{"compound": "Sc4HfAl2", "space_group": "R-3m, rhombohedral", "system": "(0001) facet, 21.8 Å thick", "method": "PBEsol", "surface energy σ [J m⁻²]": 1.3}
{"compound": "Ni4In2SnBi5", "space_group": "P-42m, tetragonal", "method": "PBEsol", "mean atomic volume [Å^3/atom]": 22}
{"compound": "SrCaSCl2", "space_group": "P2/m", "method": "r²SCAN+D3(BJ)", "mean nearest-neighbour (NN) distance of calcium for a coordination number of 6 [angstrom]": 2.815, "mean nearest-neighbour (NN) distance of strontium for a coordination number of 6 [angstrom]": 2.929}
{"compound": "ZrIr2Ni", "space_group": "P4/mmm, tetragonal", "method": "PBEsol", "D(E) averaged from about 0.4 eV below to about 0.4 eV above EF [states/eV per atom]": 0.763, "VRH shear modulus G [GPa]": 132.7, "Young's modulus (Voigt–Reuss–Hill average) [GPa]": 340.1, "C11 [GPa]": 396.7, "C12 [GPa]": 179.5, "C13 [GPa]": 201.8}
{"compound": "ordered Mg0.125Cd0.375Hg0.5Te", "space_group": "Pmm2, orthorhombic", "system": "neutral F at an interstitial site, 32-atom supercell, elemental reference states", "method": "LDA", "remark": "doubtful: it includes the strain energy of another functional's geometry", "defect formation energy [eV]": -2.2}
{"compound": "Ca3NiGa3", "space_group": "P-1, triclinic", "method": "PBEsol", "D(E) averaged from about 0.4 eV below to about 0.4 eV above EF [states/eV per atom]": 0.655}
{"compound": "RuSeTe", "space_group": "P21/c, monoclinic", "system": "(100) facet, 12.3 Å thick", "method": "HSE06", "average nearest-neighbor distance [angstrom]": 2.471, "distance between the top and bottom atomic planes of the slab [angstrom]": 10.43, "shortest nearest-neighbor distance [angstrom]": 2.348}
{"compound": "Sr2Cu6As5", "space_group": "I4/mmm, tetragonal", "method": "r²SCAN+rVV10+SOC", "remark": "doubtful: it includes the strain energy of another functional's geometry", "E_f [eV atom⁻¹]": -0.5}
{"compound": "Ru2Ir3Zn", "space_group": "P4/mmm", "method": "mBEEF", "D(E) averaged from about 0.4 eV below to about 0.4 eV above EF [states/eV per atom]": 0.731}
{"compound": "ordered MoAs0.5P0.5", "space_group": "P-6m2, hexagonal", "system": "neutral Mo on the As site, 36 atoms per supercell", "method": "r2SCAN", "D(E) averaged from about 0.4 eV below to about 0.4 eV above EF [states/eV per atom]": 0.433}
{"compound": "Y2Te3 (yttrium sesquitelluride)", "space_group": "Fddd, orthorhombic", "system": "(001) facet, 19.3 Å thick", "method": "HISS", "E_vac − E_VBM [eV]": 5.6}
{"compound": "ordered Sn0.4Si0.6", "space_group": "Cm, monoclinic", "system": "neutral H at an interstitial site, supercell size: 30 atoms, chemical potential limit: Si-rich", "method": "SOGGA", "remark": "doubtful: it includes the strain energy of another functional's geometry", "defect formation energy [eV]": 0.8}